We ran r2SCAN shifted to the HSE06 gap on monoclinic NaSrCuS2 (sodium strontium copper sulfide) (space group P2/c, monoclinic) and found that its photon energy hν at the 1 per micron onset of direct absorption is 3.93 eV, its calculated optical absorption onset relative to E_g is 0.53 eV, its photon energy hν at the 10 per micron onset of direct absorption is 4.24 eV, its linear absorption coefficient (direct transitions, 589 nm) is 0.00 per μm and its ideal solar cell efficiency for a 0.5 μm thick absorber with direct absorption only is 0.1 %.